First-principles data

Q: What does r²SCAN give for Hf2Ir5Ga (Pbam, #55)?
A: The average interband contribution to Im(ε) in the 800–2500 nm range is 34.

Q: What does HSE06 give for C16H12I2N4 (P2_1/c, #14)?
A: The calculated band gap E_g is 2.2 eV.

Task: estimate the r²SCAN result for Na3Ta2NbN6 (C2/m, #12).
Answer: calculated spin-orbit-corrected direct band-gap energy 1.77 eV

As measured, KBOF2 (phase not stated) has a density of 2.861 g/cm³ (X-ray).
Q: What does r²SCAN give for KBOF2 (P2_1/c, #14)?
A: The energy above the hull (EAH) is 0.0 meV atom⁻¹, the crystal binding energy relative to isolated atoms is 5.32 eV per atom and the volumetric mass density is 2.61 g/cm³.

Task: estimate the r²SCAN result for RbAg5F8 (C2/m, #12).
Answer: nearest-neighbour bond length d(Ag–F) 2.15 Å and nearest-neighbour bond length d(Rb–F) 2.95 Å

Task: estimate the r²SCAN+U result for Sr2VMoO6 (Cmmm, #65).
Answer: atomic volume 12 Å³ per atom

Q: What does r²SCAN give for La8Ir3PdAu4 (R-3m)?
A: The ΔH_f is -0.9 eV per atom.

Task: estimate the r²SCAN result for MnPd6Zn (P4/mmm, #123).
Answer: intraband plasma frequency 3.98 eV, square root of the mean-square Fermi velocity 3.20 ×10⁵ m/s, λ × ρ_0 12.2 ×10⁻¹⁶ Ω m², lowest plasma frequency ω_p 3.57 eV, plasma frequency along the direction where it is highest 4.17 eV and product of resistivity and electron mean free path along the most favourable axis 11.1 ×10⁻¹⁶ Ω m²

Task: estimate the r²SCAN+U result for CaYFe2O6 (Pmn21).
Answer: hole effective mass along b 0.79 m_0, hole eff. mass (c direction) 0.95 m_0 and effective hole mass parallel to a 21 m_0

Q: What does r²SCAN+rVV10 give for RbGdCuTe3 (Cmcm)?
A: The electronic density of states at the Fermi level N(E_F) is 0.66 per eV per atom.

Q: What does r²SCAN give for AgSc(SO4)2 (C2/m, #12)?
A: The 11 component of the elastic stiffness tensor in Voigt notation is 77.3 GPa, the 12 component of the elastic stiffness tensor in Voigt notation is 44.3 GPa, the 13 component of the elastic stiffness tensor in Voigt notation is 25.1 GPa, the 22 component of the elastic stiffness tensor in Voigt notation is 141 GPa, the 23 component of the elastic stiffness tensor in Voigt notation is 39.2 GPa and the 33 component of the elastic stiffness tensor in Voigt notation is 47.6 GPa.

Task: estimate the r²SCAN+U result for CdV2(P2O7)2 (P-1, #2).
Answer: O 2p orbital occupancy per atom 5.0 and centroid of the occupied O 2p PDOS (E_VBM = 0) -4.73 eV

Q: What does r²SCAN+rVV10 give for La4Bi2AsSe (P2/m)?
A: The L* is 65, the a* is -2, the CIELAB b* (+ yellow, − blue) is -3 and the CIE 1976 a,b chroma is 4.

Q: What does r²SCAN+rVV10 give for Tl2SbF5 (Cmcm, #63)?
A: The valence-band density-of-states effective mass is 2.0 m_0, the valence band effective density of states N_v at 300 K is 7.1e+19 per cm³ and the energy separation between the two highest valence bands is 0.18 eV.

Task: estimate the r²SCAN+rVV10 shifted to the HSE06 gap result for C12H18Cu4I4N4 (P-1).
Answer: direct absorption onset at α = 1 μm⁻¹ 3.82 eV, calculated absorption threshold measured from the band-gap energy 0.01 eV, direct absorption onset at α = 10 μm⁻¹ 4.67 eV, optical absorption coefficient for vertical transitions at a wavelength of 589 nm 0.00 per μm and ideal PCE at 0.5 μm absorber thickness (direct transitions only) 0.2 %

Task: estimate the r²SCAN result for Mg4Cu2In5 (P2/m, #10).
Answer: 11 component of the elastic stiffness tensor in Voigt notation 86.0 GPa, 12 component of the elastic stiffness tensor in Voigt notation 46.4 GPa, 13 component of the elastic stiffness tensor in Voigt notation 38.5 GPa, 22 component of the elastic stiffness tensor in Voigt notation 61.6 GPa, 23 component of the elastic stiffness tensor in Voigt notation 40.2 GPa and 33 component of the elastic stiffness tensor in Voigt notation 99.1 GPa

Q: What does r²SCAN give for MoRhIr4 (Cmmm, #65)?
A: The atomic volume is 14 Å³ per atom.

Q: What does r²SCAN+rVV10 give for C3H6NNaO4 (P21/c)?
A: The first-order pressure coefficient of the electronic gap is -66.9 meV/GPa, the calculated band gap volume deformation potential is 1.62 eV, the calculated a_V (lowest direct gap) is 1.54 eV and the modulus of hydrostatic compression is 24.2 GPa.

Task: estimate the r²SCAN result for Pm2O3 (C2/m).
Answer: 46 component of the elastic stiffness tensor in Voigt notation 5.4 GPa

Q: What does r²SCAN give for Ni2CuZn8 (C2/m, #12)?
A: The Ni 3d orbital occupancy per atom is 9.1, the band center ε_3d − E_F of occupied Ni states is -1.83 eV, the Cu 3d orbital occupancy per atom is 9.8, the band center ε_3d − E_F of occupied Cu states is -3.58 eV, the Zn 3d orbital occupancy per atom is 10 and the band center ε_3d − E_F of occupied Zn states is -7.86 eV.

Task: estimate the r²SCAN shifted to the HSE06 gap result for Ba6Lu2W3O18 (R-3m, #166).
Answer: long-wavelength index of refraction 2.09, electronic dielectric constant 4.39, RI at 589 nm 2.15, birefringence in the long-wavelength limit 0.045, optical birefringence at 589 nm 0.048 and Abbe number V_d 28

Task: estimate the r²SCAN+rVV10 result for C8H10CuNS (R3, #146).
Answer: energy separation between the two highest valence bands 0.00 eV

Q: What does r²SCAN give for Sc2Pd3Si (P6_3/mmc, #194)?
A: The unscreened Drude plasma energy is 3.16 eV, the lowest of the three principal unscreened plasma energies is 2.42 eV, the lowest plasmon energy ħω_pl is 13.75 eV, the −Re(ε)/Im(ε) at a wavelength of 633 nm is 0.09, the solar absorptance α_s (opaque) is 41 % and the visible transmittance T_vis at a film thickness of 10 nm is 25 %.

Q: What does r²SCAN give for KCe2CuS5 (I4/mcm)?
A: The in-plane (ab) hole effective mass is 1.0 m_0 and the hole eff. mass (c direction) is 1.1 m_0.